Computed values

Compound	Space group	Theory	Result
strontium palladium gold germanide Sr3Pd2Au2Ge4	Immm, #71	r²SCAN	interband part of Im ε(ω) at a photon energy of 0.5 eV 33; interband part of Im ε(ω) at a photon energy of 0.75 eV 24; interband part of Im ε(ω) at a photon energy of 1 eV 24; interband part of Im ε(ω) at a photon energy of 1.25 eV 26; interband part of Im ε(ω) at a photon energy of 1.5 eV 22; interband part of Im ε(ω) at a photon energy of 2 eV 9.9
PdInGa2 intermetallic	Cmcm, #63	r²SCAN	interband part of Im ε(ω) at a photon energy of 3 eV 12; interband part of Im ε(ω) at a photon energy of 5 eV 6.2
BaNiSbH2	P6_3/mmc, #194	r²SCAN	interband part of Im ε(ω) at a photon energy of 3 eV 4.2; interband part of Im ε(ω) at a photon energy of 5 eV 6.0
Ir5Ga3	Cmmm	r²SCAN	interband part of Im ε(ω) at a photon energy of 3 eV 18; interband part of Im ε(ω) at a photon energy of 5 eV 8.4
Sr2MgIn3Al4 intermetallic	P-4m2, #115	r²SCAN	interband part of Im ε(ω) at a photon energy of 3 eV 20; interband part of Im ε(ω) at a photon energy of 5 eV 3.9
HfZnAl intermetallic	P6_3/mmc, #194	r²SCAN	interband part of Im ε(ω) at a photon energy of 3 eV 16; interband part of Im ε(ω) at a photon energy of 5 eV 12
gold zinc antimonide Au5ZnSb	P4/mmm, #123	r²SCAN	interband part of Im ε(ω) at a photon energy of 0.5 eV 121; interband part of Im ε(ω) at a photon energy of 0.75 eV 88; interband part of Im ε(ω) at a photon energy of 1 eV 39; interband part of Im ε(ω) at a photon energy of 1.25 eV 24; interband part of Im ε(ω) at a photon energy of 1.5 eV 15; interband part of Im ε(ω) at a photon energy of 2 eV 12
Zn	C2/m, #12	r²SCAN	interband part of Im ε(ω) at a photon energy of 0.5 eV 28; interband part of Im ε(ω) at a photon energy of 0.75 eV 10; interband part of Im ε(ω) at a photon energy of 1 eV 18; interband part of Im ε(ω) at a photon energy of 1.25 eV 26; interband part of Im ε(ω) at a photon energy of 1.5 eV 36; interband part of Im ε(ω) at a photon energy of 2 eV 55
MnNiIrAl intermetallic	F-43m, #216	r²SCAN	interband part of Im ε(ω) at a photon energy of 0.5 eV 41; interband part of Im ε(ω) at a photon energy of 0.75 eV 30; interband part of Im ε(ω) at a photon energy of 1 eV 16; interband part of Im ε(ω) at a photon energy of 1.25 eV 15; interband part of Im ε(ω) at a photon energy of 1.5 eV 20; interband part of Im ε(ω) at a photon energy of 2 eV 20
CrMn5Co2	I4/mmm	r²SCAN	interband part of Im ε(ω) at a photon energy of 3 eV 23; interband part of Im ε(ω) at a photon energy of 5 eV 7.6
scandium indium oxide Sc4In2O	I4/mmm, #139	r²SCAN	interband part of Im ε(ω) at a photon energy of 0.5 eV 14; interband part of Im ε(ω) at a photon energy of 0.75 eV 35; interband part of Im ε(ω) at a photon energy of 1 eV 41; interband part of Im ε(ω) at a photon energy of 1.25 eV 38; interband part of Im ε(ω) at a photon energy of 1.5 eV 24; interband part of Im ε(ω) at a photon energy of 2 eV 14
Y6RuPd5 intermetallic	Cmmm, #65	r²SCAN	interband part of Im ε(ω) at a photon energy of 0.5 eV 52; interband part of Im ε(ω) at a photon energy of 0.75 eV 23; interband part of Im ε(ω) at a photon energy of 1 eV 17; interband part of Im ε(ω) at a photon energy of 1.25 eV 15; interband part of Im ε(ω) at a photon energy of 1.5 eV 14; interband part of Im ε(ω) at a photon energy of 2 eV 10
Mg3RhBi	Pmma	r²SCAN	interband part of Im ε(ω) at a photon energy of 0.5 eV 41; interband part of Im ε(ω) at a photon energy of 0.75 eV 25; interband part of Im ε(ω) at a photon energy of 1 eV 16; interband part of Im ε(ω) at a photon energy of 1.25 eV 19; interband part of Im ε(ω) at a photon energy of 1.5 eV 19; interband part of Im ε(ω) at a photon energy of 2 eV 16
La2Rh3Ga2 intermetallic	Cmcm, #63	r²SCAN	interband part of Im ε(ω) at a photon energy of 3 eV 17; interband part of Im ε(ω) at a photon energy of 5 eV 8.1
Hf5In3 intermetallic	P4/mmm, #123	r²SCAN	interband part of Im ε(ω) at a photon energy of 0.5 eV 26; interband part of Im ε(ω) at a photon energy of 0.75 eV 23; interband part of Im ε(ω) at a photon energy of 1 eV 22; interband part of Im ε(ω) at a photon energy of 1.25 eV 25; interband part of Im ε(ω) at a photon energy of 1.5 eV 23; interband part of Im ε(ω) at a photon energy of 2 eV 23
YAu2Ga2 intermetallic	I4/mmm, #139	r²SCAN	interband part of Im ε(ω) at a photon energy of 0.5 eV 45; interband part of Im ε(ω) at a photon energy of 0.75 eV 30; interband part of Im ε(ω) at a photon energy of 1 eV 26; interband part of Im ε(ω) at a photon energy of 1.25 eV 23; interband part of Im ε(ω) at a photon energy of 1.5 eV 18; interband part of Im ε(ω) at a photon energy of 2 eV 11